Calculated properties

pristine amorphous HfO2, tetrakis(dimethylamido)hafnium adsorbed on a full inhibitor layer of (dimethylamino)trimethylsilane (bound by SiMe3(NMe2) → SiC3H9* + C2H6N*; 0.8 per nm²), surface cell area 1.19 nm², p = 10 Pa / transition-state theory on optB88-vdW//r2SCAN+rVV10 (remark: not checked against measurements; one patch of a glass that a learned potential made; with estimated vibrations) / log10 of the equilibrium fractional coverage by the intact molecule, ignoring reactions (250 °C): -4.0
a-SiO2 with a surface OH coverage of 4.1 per nm², reaction Ru(tmm)(CO)3 → Ru(tmm)(CO)2* + CO (Ru(tmm)(CO)3 = tricarbonyl(trimethylenemethane)ruthenium) at a full inhibitor layer of (dimethylamino)dimethyl(octyl)silane (bound by SiMe2(nOct)(NMe2) + H* → SiC10H23* + C2H7N; 2.8 per nm²), A = 1.45 nm² per cell / rev-vdW-DF2//r2SCAN+rVV10 (remark: not checked against measurements; from a constrained structure, not a true saddle; one patch of a glass that a learned potential made; the slab has a lower form) / transition-state energy (relative to the separated reactants): 3.76 eV / activation barrier (from the adsorbed state): 4.45 eV / shift of the transition-state energy by the inhibitor (inhibited less uninhibited surface, each at its best site): 2.67 eV
clean Cu(111), reaction Ru(chd)(CO)3 → Ru(CO)3* + chd* (Ru(chd)(CO)3 = tricarbonyl(1,3-cyclohexadiene)ruthenium) at a full inhibitor layer of pyridine (bound by pyridine → C5H4N* + ½ H2; 4.7 per nm²), less one molecule per cell,, A = 1.48 nm² per cell / rev-vdW-DF2//r2SCAN+rVV10 (remark: not checked against measurements; from a constrained structure, not a true saddle; the inhibitors move aside, over an unknown barrier) / transition-state energy (relative to the separated reactants): 2.37 eV / activation barrier (from the adsorbed state): 2.94 eV / shift of the transition-state energy by the inhibitor (inhibited less uninhibited surface, each at its best site): 2.89 eV
clean TiN(100), tricarbonyl(trimethylenemethane)ruthenium adsorbed on a full inhibitor layer of 1-octanethiol (bound by OctSH → C8H17S* + ½ H2; 5.6 per nm²), less one molecule per cell,, surface cell area 1.78 nm², p = 10 Pa / transition-state theory on optB88-vdW//r2SCAN+rVV10 (remark: not checked against measurements; its electronic state is in doubt; the reference layer relaxed to a lower form; with estimated vibrations) / log10 of the equilibrium fractional coverage by the intact molecule, ignoring reactions (250 °C): -8.4
clean W(110), reaction C2H5S* → C2H4 + SH* at a full inhibitor layer of diethyl disulfide (bound by Et2S2 → 2 C2H5S*; 2.7 per nm²), A = 1.48 nm² per cell / r2SCAN+rVV10 (remark: this method missed its lab check on layers' densities and losses; the product isn't quite the equation's) / reaction energy (to the adsorbed products): 1.15 eV / reaction energy (to the separated products): 1.30 eV
clean Ru(0001), reaction [C4H9S]* + SiH2(NEt2)2 → NEt2* + [C4H9S]SiH2(NEt2) (SiH2(NEt2)2 = bis(diethylamino)silane) at a full inhibitor layer of butanethiol (bound by BuSH → C4H9S* + ½ H2; 5.7 per nm²), surface cell area 1.57 nm², p = 10 Pa / transition-state theory on r2SCAN+rVV10 (remark: not checked against measurements; from a constrained structure, not a true saddle; the final products' energy is unknown; with estimated vibrations) / log10 of the net rate per site in s⁻¹, ignoring competing reactions (150 °C): -82.0 / log10 of the net rate per site in s⁻¹, ignoring competing reactions (250 °C): -67.0 / log10 of the net rate per site in s⁻¹, ignoring competing reactions (350 °C): -56.8